Computed values

| compound | symmetry | system | method | remark | result |
|---|---|---|---|---|---|
| ZrNBr | Pmmn | - | r2SCAN+D4 | - | hole mass in the lightest direction 0.41 mₑ; hole mass in the heaviest direction 14.75 mₑ; holes' distance to the next band at their edge 0.50 eV; mean electron mass within the layers 0.35 mₑ |
| cubic NbRuAs | F-43m, No. 216 | temperature: 300 | DFT (PBEsol) | - | lattice thermal conductivity in its best direction at 300 K by the Boltzmann equation in PBEsol 36.96 W/(m K); lattice thermal conductivity in its worst direction at 300 K by the Boltzmann equation in PBEsol 36.96 W/(m K); ratio of the best direction's lattice thermal conductivity to the worst's at 300 K by the Boltzmann equation in PBEsol 1.00; mean lattice thermal conductivity with one isotope of each element at 300 K by the Boltzmann equation in PBEsol 38.67 W/(m K); mean width of the phonons, as a share of their frequency, at 300 K by the Boltzmann equation in PBEsol 0.3 %; share of the lattice thermal conductivity that is tunnelling between modes at 300 K by the Boltzmann equation in PBEsol 0.0 % |
| lithium zinc vanadate (LiZnVO4) | Cmcm, No. 63 | - | DFT (r2SCAN) | - | volume 10.7 Å³ per atom |
| monoclinic Ca<sub>2</sub>HfTiO<sub>6</sub> | P2<sub>1</sub>/c, No. 14 | - | DFT (r2SCAN) | without LO-TO splitting | highest zone-center phonon 802 cm⁻¹ |
| MgBe4S5 | Cmc21 | - | hybrid DFT (HSE06) | - | calculated least direct gap 5.03 eV |
| orthorhombic Na<sub>2</sub>PdAs | Cmcm, No. 63 | - | r2SCAN+rVV10 | - | density 4.52 g/cm³; cohesive energy 2.91 eV/atom; states at Fermi level 0.566 per eV per atom |
| ScRh3B2 | C2/c | - | DFT (r2SCAN) | - | density 8.33 g/cm³; energy above competing phases 7 meV/atom; cohesive energy 6.18 eV/atom; states at Fermi level 0.34 per eV per atom |
| monoclinic Cd(NH<sub>3</sub>)<sub>2</sub>Cl<sub>2</sub> | C2/m, No. 12 | - | r2SCAN+D4 | - | volume 12.0 Å³ per atom |